{"compound": "Ba3SSe2", "space_group": "P-3m1, No. 164", "method": "HSE06 hybrid DFT", "theoretical band gap [eV]": 2.90}
{"compound": "CaSnTi2O6", "space_group": "P4mm, No. 99", "method": "r²SCAN0", "theoretical band gap [eV]": 3.03}
{"compound": "V2TiZr2N5", "space_group": "R3m, No. 160", "method": "vdW-DF-cx", "theoretical band gap [eV]": 0.00}
{"compound": "t-HfO2", "system": "ε_[110] = +0.8%, uniaxial", "method": "GLLB-SC", "theoretical band gap [eV]": 7.81, "experiment": "unstrained HfO2 (monoclinic, P21/c): band gap = 5.8 eV"}
{"compound": "La6CoSn2", "space_group": "P-62m, No. 189", "system": "+1.5% biaxial (0001) strain at constant perpendicular cell length", "method": "HSE06 hybrid DFT", "theoretical band gap [eV]": 0.00}
{"compound": "MgPtGa", "space_group": "P-62m, No. 189", "method": "HSE06 hybrid DFT", "theoretical band gap [eV]": 0.00}
{"compound": "CaZnOTe", "space_group": "P63mc, No. 186", "method": "GW (G₀W₀@PBEsol)", "theoretical band gap [eV]": 2.62}
{"compound": "BiGaCl6", "space_group": "R-3, No. 148", "system": "lattice parameters set to BiAlCl6 values", "method": "r2SCAN meta-GGA", "theoretical band gap [eV]": 3.01}
{"compound": "C4H10Se", "space_group": "P21, No. 4", "method": "HSE06+D3(BJ)", "theoretical band gap [eV]": 4.75}
{"compound": "MgCd2Hg2Te5", "space_group": "Imm2, No. 44", "system": "+4.5% equibiaxial strain in (001)", "method": "r²SCAN0", "theoretical band gap [eV]": 1.44}
{"compound": "Hf4NbWN6", "space_group": "Amm2, No. 38", "method": "LAK", "theoretical band gap [eV]": 0.00}
{"compound": "Y2ZnSnO6", "space_group": "C2/m, No. 12", "system": "lattice parameters set to Y2ZnPtO6 values", "method": "HSE06 hybrid DFT", "theoretical band gap [eV]": 4.63}
{"compound": "HfZrTaSe6", "space_group": "P3m1", "method": "MN12-SX", "theoretical band gap [eV]": 0.00}
{"compound": "C23H25NO4", "space_group": "P-1", "method": "HSE06+D3(BJ)", "remark": "doubtful: the cell isn't fully relaxed", "theoretical band gap [eV]": 2.63}
{"compound": "Pb2ZnS2Se", "space_group": "Cmc21, No. 36", "system": "-1.5% equibiaxial strain in (001)", "method": "GW (G₀W₀@r²SCAN)", "theoretical band gap [eV]": 1.46}
{"compound": "C34H54Se2", "space_group": "P-1, No. 2", "method": "HSE06+D3", "theoretical band gap [eV]": 3.46}